Calculated properties

Crystal; Space group; Theory; Result
hexagonal Fe6BSi2; P-62m; DFT (PBEsol); "polycrystalline shear modulus in the Voigt-Reuss-Hill approximation 99.91 GPa; VRH Young's modulus 260.6 GPa; second-order elastic constant C11 356.0 GPa; second-order elastic constant C12 185.1 GPa; second-order elastic constant C13 171.7 GPa; second-order elastic constant C33 259.7 GPa"
monoclinic Zr4C2O; C2/m; SevenNet-l3i5 (machine-learned potential); "polycrystalline shear modulus in the Voigt-Reuss-Hill approximation 77.70 GPa; VRH Young's modulus 203.3 GPa; ν_H 0.308; polycrystalline longitudinal sound velocity 6.504 km s⁻¹; v_t (polycrystal) 3.424 km s⁻¹; Θ_D (elastic) 467.5 K"